{"formula": "InB4NAs4", "sg": "R3m", "case": "-1.2% biaxial strain in the (10-10) plane", "xc": "PBE0", "computed smallest direct gap [eV]": 1.729, "energy relative to the unstrained cell [meV/atom]": 4.494, "mean in-plane stress, positive in tension [GPa]": -4.355}
{"formula": "Os3As2", "sg": "P-3m1", "xc": "PET-OMat-S (machine-learned potential)", "lowest optical phonon at the zone centre (negative if imaginary) [cm⁻¹]": 76.28}